We ran PBE0-D3(BJ)//ωB97X-D3(BJ) on the gas-phase electron-impact dissociative ionization PF2Cl + e⁻ → F⁺ + PFCl + 2e⁻ (remark: not checked against measurements) and found that its thermochemical threshold Eth(0 K) is 22.55 eV.
We ran ωB97M-V//ωB97X-D3(BJ) on the gas-phase dissociative ionization e⁻ + Ga(SMe)3 → Ga(SMe)2 + SMe⁺ + 2 e⁻ (remark: not checked against measurements) and found that its thermochemical threshold Eth(0 K) is 12.53 eV.
We ran B2GP-PLYP-D3(BJ)//ωB97X-D3(BJ) on F⁻ formation from gaseous SF3Br by electron-induced ion-pair dissociation, leaving SF2Br⁺ (remark: not checked against measurements) and found that its thermochemical threshold Eth(0 K) is 8.29 eV.
When neutral loss of CF3 on electron ionization of gaseous Se(CF3)Cl (products: SeCl⁺ + CF3 + 2 e⁻) is calculated with PBE0-D3(BJ)//ωB97X-D3(BJ) (remark: not checked against measurements), the thermochemical threshold Eth(0 K) is 11.69 eV.
When the gas-phase dissociative electron attachment e⁻ + Cu(dmap) → Cu⁻ + dmap (dmap: 1-dimethylamino-2-propoxo) is calculated with r²SCAN-D4//ωB97X-D3(BJ) (remark: not checked against measurements), the thermochemical threshold Eth(0 K) is 1.65 eV.
We ran ωB97M-V//ωB97X-D3(BJ) on the gas-phase dissociative ionization e⁻ + BaMe → Ba + CH3⁺ + 2 e⁻ (remark: not checked against measurements) and found that its thermochemical threshold Eth(0 K) is 11.44 eV.
We ran B2GP-PLYP-D3(BJ)//ωB97X-D3(BJ) on the gas-phase DI channel e⁻ + MoCl6 → 2e⁻ + MoCl5⁺ + Cl (remark: not checked against measurements) and found that its thermochemical threshold Eth(0 K) is 10.48 eV.
When electron-impact production of I⁺ from gaseous IO with neutral O and 2 free electrons in the final state is calculated with B2GP-PLYP-D3(BJ)//ωB97X-D3(BJ) (remark: not checked against measurements), the thermochemical threshold Eth(0 K) is 12.30 eV.